ωB97M-V//ωB97X-D3(BJ) run on gas-phase dissociation GaMe2(NC4H8)⁺ → GaMe(NC4H8) + CH3⁺, ligand: pyrrolidino (remark: not checked against measurements) finished: dissociation energy at 0 K = 5.89 eV
r2SCAN+rVV10 on rescaled rev-vdW-DF2 geometries run on Al/Ni-terminated NiAl(110) with one Al atom 4.2 Å below the surface replaced by Rh (remark: the same calculation in rev-vdW-DF2 missed its lab check on pure metals) finished: substitution energy (Rh taken from solid Rh, Al returned to solid Al) = 1.32 eV